Simulation summary

PBEsol predicts that phi-AgIn2 in I4/mcm has a density of states within about 0.4 eV of the Fermi energy of 0.389 states/eV per atom.
r2SCAN predicts that rhodium-site gold (site 2 of 3) in Sr₂MgRh₄As₃ in C222 (1/12 substitution) has a density of states within about 0.4 eV of the Fermi energy of 0.554 states/eV per atom.
PBEsol gives RuTlTeO₆ in P312 a density of states within about 0.4 eV of the Fermi energy of 0.427 states/eV per atom, a spin polarization P close to the Fermi level of -19.37 % and a max. atomic spin moment m_s of 0.854 Bohr magnetons.
MGGAC gives a neutral Ca vacancy (next to 6 Ca and 6 Sr) in Sr2Ca4La in P3m1 (28-atom cell) a density of states within about 0.4 eV of the Fermi energy of 1.208 states/eV per atom.
LDA gives a neutral scandium self-interstitial in Sc₄GeSe₃ in I4/mmm (32-atom supercell) a density of states within about 0.4 eV of the Fermi energy of 0.497 states/eV per atom.
PBEsol gives vanadium-site iron in UV₂O₆ in P3̄1m (1/6 substitution) (remark: doubtful) a density of states within about 0.4 eV of the Fermi energy of 0.848 states/eV per atom and a spin polarization P close to the Fermi level of 54.73 %.
BEEF-vdW predicts that Sc2Ni4Pt4ZnAu in Pmm2 has a density of states within about 0.4 eV of the Fermi energy of 0.719 states/eV per atom.
MS-B86bl predicts that IrCoNiAl₃ in P3m1 has a density of states within about 0.4 eV of the Fermi energy of 0.291 states/eV per atom, a spin polarization P close to the Fermi level of 32.38 % and a max. atomic spin moment m_s of 1.049 Bohr magnetons.
optB86b-vdW gives TaIr₅Al₄ in P4/mmm a density of states within about 0.4 eV of the Fermi energy of 0.214 states/eV per atom.
r2SCAN+SOC gives a neutral Mo vacancy (4-fold site) in Mo3VS4Te4 in Imm2 (24-atom cell) a density of states within about 0.4 eV of the Fermi energy of 0.322 states/eV per atom.
r2SCAN predicts that zirconium-site tantalum (site 3 of 4) in HfZr₄C₂N₃ in I4mm (1/20 substitution) has a density of states within about 0.4 eV of the Fermi energy of 0.264 states/eV per atom.
HLE17 gives a neutral selenium vacancy (site 4 of 4) in Hf₂ZrSnSe₈ in P2/m (24-atom supercell) a density of states within about 0.4 eV of the Fermi energy of 0.451 states/eV per atom.
MS-PBEl gives a neutral silver-on-gold antisite defect (site 1 of 3) in Sr₂Au₄AgGa₃ in C222 (30-atom supercell) a density of states within about 0.4 eV of the Fermi energy of 0.410 states/eV per atom.
HSE06 predicts that a neutral carbon vacancy in CaLa₂CBi in P4/mmm (30-atom supercell) has a density of states within about 0.4 eV of the Fermi energy of 0.521 states/eV per atom.
SCAN+rVV10 predicts that PdAu4Sn in P-1 has a density of states within about 0.4 eV of the Fermi energy of 0.331 states/eV per atom.
optB88-vdW gives Rh₃Sn in Pm3̄m a density of states within about 0.4 eV of the Fermi energy of 1.087 states/eV per atom.
rVV10 gives I substituting for Te (site 2 of 4) in NbMo3Se4Te4 in P3m1 (25% I) (remark: doubtful: the average over energy may be far from the value at the Fermi level itself, and can even change the other way) a density of states within about 0.4 eV of the Fermi energy of 0.255 states/eV per atom.
HSEsol gives a neutral selenium vacancy (next to 2 Al and 1 Sb) in AlSbSe₄ in C2/m (36-atom supercell) a density of states within about 0.4 eV of the Fermi energy of 0.230 states/eV per atom.
LDA predicts that a neutral Te vacancy (site 2 of 2) in Y6Si2SbTe3 in P-1 (36-atom cell) has a density of states within about 0.4 eV of the Fermi energy of 0.335 states/eV per atom.
LDA gives nickel-site palladium (site 2 of 2) in Ni₂Cu₂Al₃ in R3m (doped with 25% palladium) a density of states within about 0.4 eV of the Fermi energy of 0.495 states/eV per atom.
r2SCAN predicts that a neutral copper vacancy (5-fold site) in Ba₂MgCu₃As₄ in P4̄m2 (30-atom supercell) has a density of states within about 0.4 eV of the Fermi energy of 0.278 states/eV per atom.
HISS gives palladium-site silver (next to 8 Pd, 2 Pt and 2 Rh) in RhPtPd₆ in P4/mmm (1/24 substitution) a density of states within about 0.4 eV of the Fermi energy of 0.869 states/eV per atom.
HSE06 gives nickel-site aluminum in HfCoNiSi₃ in R3m (1/4 substitution) a density of states within about 0.4 eV of the Fermi energy of 0.298 states/eV per atom.
r2SCAN+SOC gives a neutral sulfur vacancy in HfAg₃S₄ in P4̄3m (32-atom supercell) a density of states within about 0.4 eV of the Fermi energy of 0.504 states/eV per atom.